DFT results

We ran r2SCAN on Nb3PSe3 [P63/m] and found that its plasma energy is 2.02 eV, its v_F,rms is 2.72 ×10⁵ m/s, its ρλ is 34.9 ×10⁻¹⁶ Ω m², its ħω_p,min is 1.62 eV, its largest intraband plasma frequency is 2.64 eV and its figure of merit ρλ along the optimal transport axis is 21.4 ×10⁻¹⁶ Ω m². When rhombohedral NbW2Se4S2 [R3m] is calculated with r²SCAN+rVV10, the plasma energy is 1.28 eV, the v_F,rms is 1.99 ×10⁵ m/s, the ρλ is 72.4 ×10⁻¹⁶ Ω m², the ħω_p,min is 0.45 eV, the largest intraband plasma frequency is 1.53 eV and the figure of merit ρλ along the optimal transport axis is 50.1 ×10⁻¹⁶ Ω m². When Sr5SnSi2 [I4/mcm] is calculated with r2SCAN, the plasma energy is 0.67 eV, the v_F,rms is 2.03 ×10⁵ m/s, the ρλ is 240 ×10⁻¹⁶ Ω m², the ħω_p,min is 0.34 eV, the largest intraband plasma frequency is 0.79 eV and the figure of merit ρλ along the optimal transport axis is 173 ×10⁻¹⁶ Ω m². When tetragonal Pd3Au [I4/mmm] is calculated with r2SCAN, the plasma energy is 4.78 eV, the v_F,rms is 3.49 ×10⁵ m/s, the ρλ is 10.0 ×10⁻¹⁶ Ω m², the ħω_p,min is 4.37 eV, the largest intraband plasma frequency is 4.97 eV and the figure of merit ρλ along the optimal transport axis is 9.55 ×10⁻¹⁶ Ω m². We ran r2SCAN on tetragonal Mg6IrZn [I4/mmm] and found that its plasma energy is 5.94 eV, its v_F,rms is 9.42 ×10⁵ m/s, its ρλ is 13.6 ×10⁻¹⁶ Ω m², its ħω_p,min is 4.33 eV, its largest intraband plasma frequency is 6.59 eV and its figure of merit ρλ along the optimal transport axis is 11.2 ×10⁻¹⁶ Ω m². We ran r²SCAN+rVV10 on monoclinic CrIrTe4 [C2/m] and found that its plasma energy is 3.07 eV, its v_F,rms is 4.15 ×10⁵ m/s, its ρλ is 23.5 ×10⁻¹⁶ Ω m², its ħω_p,min is 1.99 eV, its largest intraband plasma frequency is 3.86 eV and its figure of merit ρλ along the optimal transport axis is 15.0 ×10⁻¹⁶ Ω m². We ran r2SCAN on Hf6FeGa2 [P-62m] and found that its plasma energy is 3.17 eV, its v_F,rms is 2.71 ×10⁵ m/s, its ρλ is 15.7 ×10⁻¹⁶ Ω m², its ħω_p,min is 1.77 eV, its largest intraband plasma frequency is 4.88 eV and its figure of merit ρλ along the optimal transport axis is 7.89 ×10⁻¹⁶ Ω m². We ran r2SCAN on tetragonal V3Ni4Pt [I4/mmm] and found that its plasma energy is 2.83 eV, its v_F,rms is 2.00 ×10⁵ m/s, its ρλ is 14.2 ×10⁻¹⁶ Ω m², its ħω_p,min is 2.76 eV, its largest intraband plasma frequency is 2.86 eV and its figure of merit ρλ along the optimal transport axis is 13.6 ×10⁻¹⁶ Ω m². We ran r2SCAN on tetragonal SrLa2In2 [P4/mbm] and found that its plasma energy is 2.06 eV, its v_F,rms is 2.95 ×10⁵ m/s, its ρλ is 36.0 ×10⁻¹⁶ Ω m², its ħω_p,min is 1.40 eV, its largest intraband plasma frequency is 2.97 eV and its figure of merit ρλ along the optimal transport axis is 18.2 ×10⁻¹⁶ Ω m². We ran r²SCAN+rVV10 on monoclinic Ra2NiSb2 [C2/m] and found that its plasma energy is 1.89 eV, its v_F,rms is 2.59 ×10⁵ m/s, its ρλ is 41.1 ×10⁻¹⁶ Ω m², its ħω_p,min is 0.75 eV, its largest intraband plasma frequency is 2.91 eV and its figure of merit ρλ along the optimal transport axis is 20.9 ×10⁻¹⁶ Ω m². We ran r2SCAN on orthorhombic TaZn [Cmme] and found that its plasma energy is 5.37 eV, its v_F,rms is 7.12 ×10⁵ m/s, its ρλ is 13.0 ×10⁻¹⁶ Ω m², its ħω_p,min is 3.84 eV, its largest intraband plasma frequency is 6.11 eV and its figure of merit ρλ along the optimal transport axis is 9.64 ×10⁻¹⁶ Ω m². When tetragonal CuAu5Bi [P4/mmm] is calculated with r2SCAN, the plasma energy is 6.59 eV, the v_F,rms is 9.35 ×10⁵ m/s, the ρλ is 11.5 ×10⁻¹⁶ Ω m², the ħω_p,min is 6.20 eV, the largest intraband plasma frequency is 7.31 eV and the figure of merit ρλ along the optimal transport axis is 9.50 ×10⁻¹⁶ Ω m². We ran r2SCAN on tetragonal Ni4Rh [I4/mmm] and found that its plasma energy is 6.82 eV, its v_F,rms is 4.31 ×10⁵ m/s, its ρλ is 5.46 ×10⁻¹⁶ Ω m², its ħω_p,min is 6.18 eV, its largest intraband plasma frequency is 7.11 eV and its figure of merit ρλ along the optimal transport axis is 4.83 ×10⁻¹⁶ Ω m². We ran r2SCAN on orthorhombic Sc2RhPt5 [Pbam] and found that its plasma energy is 4.69 eV, its v_F,rms is 3.93 ×10⁵ m/s, its ρλ is 9.69 ×10⁻¹⁶ Ω m², its ħω_p,min is 4.36 eV, its largest intraband plasma frequency is 4.90 eV and its figure of merit ρλ along the optimal transport axis is 9.02 ×10⁻¹⁶ Ω m². When monoclinic Ca3Pd4In2 [C2/m] is calculated with r2SCAN, the plasma energy is 4.99 eV, the v_F,rms is 6.85 ×10⁵ m/s, the ρλ is 14.1 ×10⁻¹⁶ Ω m², the ħω_p,min is 3.61 eV, the largest intraband plasma frequency is 6.34 eV and the figure of merit ρλ along the optimal transport axis is 9.29 ×10⁻¹⁶ Ω m². When La2MgZn4Ga3 [P-4m2] is calculated with r2SCAN, the plasma energy is 4.49 eV, the v_F,rms is 6.90 ×10⁵ m/s, the ρλ is 17.5 ×10⁻¹⁶ Ω m², the ħω_p,min is 3.58 eV, the largest intraband plasma frequency is 4.89 eV and the figure of merit ρλ along the optimal transport axis is 14.8 ×10⁻¹⁶ Ω m².